Computed values

r2SCAN run on Ca1 La2 Rh2 [P4/mbm, tetragonal] finished: modulus of rigidity (G) = 16.4 GPa, modulus of elasticity in tension = 45.4 GPa, Poisson's ratio ν = 0.38, crystal density = 6.87 g cm⁻³, bulk modulus under hydrostatic loading = 65.8 GPa, universal anisotropy factor A_U = 0.49
r2SCAN run on Y3Se2S [P-3m1] finished: modulus of rigidity (G) = 39.3 GPa, modulus of elasticity in tension = 103 GPa, Poisson's ratio ν = 0.31, crystal density = 5.51 g cm⁻³, bulk modulus under hydrostatic loading = 88.5 GPa, universal anisotropy factor A_U = 3.6
r2SCAN run on Mg1 Rh9 W2 [P4/mmm, tetragonal] finished: modulus of rigidity (G) = 142 GPa, modulus of elasticity in tension = 359 GPa, Poisson's ratio ν = 0.26, crystal density = 12.9 g cm⁻³, bulk modulus under hydrostatic loading = 253 GPa, universal anisotropy factor A_U = 0.33
r2SCAN run on La7 Ni1 Pt4 [Cm, monoclinic] finished: modulus of rigidity (G) = 14.0 GPa, modulus of elasticity in tension = 38.8 GPa, Poisson's ratio ν = 0.38, crystal density = 8.60 g cm⁻³, bulk modulus under hydrostatic loading = 54.3 GPa, universal anisotropy factor A_U = 1.7
r2SCAN run on Al3 Pt1 Ti12 [P4/mmm, tetragonal] finished: modulus of rigidity (G) = 48.5 GPa, modulus of elasticity in tension = 128 GPa, Poisson's ratio ν = 0.32, crystal density = 5.37 g cm⁻³, bulk modulus under hydrostatic loading = 116 GPa, universal anisotropy factor A_U = 0.77
r2SCAN run on Ga3 La1 Rh1 [I4mm, tetragonal] finished: modulus of rigidity (G) = 32.9 GPa, modulus of elasticity in tension = 88.1 GPa, Poisson's ratio ν = 0.34, crystal density = 7.57 g cm⁻³, bulk modulus under hydrostatic loading = 90.9 GPa, universal anisotropy factor A_U = 0.18
r2SCAN run on Ba1 Mg3 Zn2 [C2/m, monoclinic] finished: modulus of rigidity (G) = 16.5 GPa, modulus of elasticity in tension = 42.6 GPa, Poisson's ratio ν = 0.30, crystal density = 3.67 g cm⁻³, bulk modulus under hydrostatic loading = 34.7 GPa, universal anisotropy factor A_U = 1.3
r2SCAN+rVV10 run on In2ZrS3 [P21/m] finished: modulus of rigidity (G) = 13.9 GPa, modulus of elasticity in tension = 35.2 GPa, Poisson's ratio ν = 0.27, crystal density = 4.71 g cm⁻³, bulk modulus under hydrostatic loading = 23.6 GPa, universal anisotropy factor A_U = 3.4